hexagonal KZr₂O₂N (space group P6̄m2, no. 187) by r²SCAN -> shear modulus 87 GPa, Young's modulus 218 GPa
tetragonal CsRh₆Te₂ (space group P4/mmm, no. 123) by r2SCAN+rVV10 -> cell volume per atom 20.8 Å³/atom
GdAgMg8Hg22Te32 (space group Cm) by r2SCAN+rVV10 (remark: the magnetic order is undecided) -> max. atomic moment 7.05 μB, net magnetization 0.04 T, energy by which FM order is favored over the best competing order 0.0 meV per magnetic atom
trigonal Hg₉O₂F₁₄ (space group P3̄, no. 147) by r2SCAN+rVV10 -> shear modulus 18 GPa, Young's modulus 50 GPa
(CH4)8(CS2) (space group C2) by r2SCAN+rVV10 -> cell volume per atom 10.1 Å³/atom
monoclinic HfNbS₄ (space group P2/m, no. 10) by r2SCAN+rVV10 -> mass density 5.32 g/cm3, energy relative to competing phases 64 meV atom⁻¹, atomization energy per atom 5.75 eV atom⁻¹, DOS at E_F 0.39 per eV per atom
tetragonal Ba₂DyTaO₆ (space group I4/m, no. 87) by r²SCAN (remark: 4f moments left out) -> net spin moment 0.00 μB per atom
cubic Ti₆PdGe (space group Pm3̄, no. 200) by r²SCAN -> cell volume per atom 16.0 Å³/atom
SrLaBiZnO6 (space group P21) by r²SCAN -> incompressibility 134 GPa
trigonal Cd₄Ta₂O₉ (space group P3̄c1, no. 165) by HSE -> calculated minimum direct band gap 3.94 eV, calculated band gap with SOC 3.88 eV
trigonal MgBe₂Al₂N₄ (space group P3̄m1, no. 164) by r²SCAN -> incompressibility 197 GPa
orthorhombic silicon(IV) selenide (space group Pna2₁, no. 33) by r²SCAN -> incompressibility 24 GPa
rhombohedral yttrium tungstate (space group R3̄c, no. 167) by r²SCAN -> mass density 4.10 g/cm3, energy relative to competing phases 17 meV atom⁻¹, atomization energy per atom 6.74 eV atom⁻¹ [experiment: Y2W3O12 (Pbcn): density = 4.4 g/cm³]
VNi14Si (space group Pmmm), (011) surface by RPBE -> E_ad of N using RPBE -0.57 eV
tetragonal Ba₄Zr₃O₈Se₂ (space group I4/mmm, no. 139) by r²SCAN -> net spin moment 0.00 μB per atom
tetragonal zirconium silicon selenide (space group P4/nmm, no. 129) by r²SCAN -> Wulff-averaged surface energy 0.39 J m⁻², surface area fraction of the dominant form on the equilibrium crystal shape 81 %, flatness of the minimum-surface-energy crystal shape 8.46, equilibrium crystal shape (ECS) elongation 1, sphericity (Wulff construction) 0.49